Calculated properties

* CdAl4Sb4S (R3m, #160): PBEsol (remark: doubtful: it relaxed to a cell whose proportions differ from the given one's by over 8%) hole conductivity effective mass (directional harmonic mean) 0.190 m0
* ferroelectric CsH2AsO4: MGGAC (remark: doubtful) hole conductivity effective mass (directional harmonic mean) 7.056 m0
* YZnGa3 (I4mm), (100) surface, 8.3 Å film: r²SCAN E_surf 0.84 J/m²
* Cu2HgSiS4 (Pmn21, #31), substitutional Ga impurity at the Hg site (GaHg), substitution level 1/4: PBEsol substitutional energy 0.04 eV
* CaInF6 (Fm-3m, #225), (001) surface, 17.2 Å slab: r2SCAN+D3(BJ) electron work function 10.13 eV
* Na2UO4 (Pbam, #55), (100) surface, 14.2 Å slab: r²SCAN conduction band minimum below the vacuum level 4.11 eV
* Ru2Al3Ga (C2, #5): WC (remark: doubtful: it includes the strain energy of another functional's geometry) formation energy from the elements -0.62 eV atom⁻¹
* LaNiAu2 (Cmcm), (110) surface, 11.5 Å film: rev-vdW-DF2 electron work function 4.61 eV
* GeBiTe3 (P-1), Ga substituting for Ge, 1 in 6: PBEsol substitutional energy -0.37 eV
* BaGaAl (P4/nmm, #129): r²SCAN calculated highest occupied to lowest unoccupied eigenvalue gap 0.000 eV
* ScOF (Fddd, #70): HSE06 a-axis lattice constant 6.977 Å, cell length b 8.031 Å, lattice parameter c 9.943 Å
* La2Ir3CuAl4 (C222, #21): HSE06 electronic DOS in a window of about ±0.4 eV centered on the Fermi energy 0.549 states/eV per atom
* CaCoF5 (C2/c, #15), substitutional Sr impurity at the Ca site (SrCa), substitution level 1/4: r²SCAN (remark: not the ground state) a-axis lattice constant 9.048 Å, cell length b 6.525 Å, lattice parameter c 7.638 Å, doped-site bond distance d_avg, averaged over the 7 nearest neighbours 2.439 Å, volume change per atom 2.659 %
* Y6In3O2 (I4/mmm, #139), (101) surface, 9.1 Å slab: MS1 electronic DOS in a window of about ±0.2 eV centered on the Fermi energy 0.712 states/eV per atom
* PtPbAsO6 (P312), neutral Pt interstitial, 27-atom cell: r²SCAN electronic DOS in a window of about ±0.4 eV centered on the Fermi energy 0.241 states/eV per atom
* ScCr2Ga4 (I4/mmm, #139), (101) surface, 3.9 Å slab: PBEsol electronic DOS in a window of about ±0.2 eV centered on the Fermi energy 0.917 states/eV per atom, largest local spin magnetic moment μ_spin 0.000 Bohr magnetons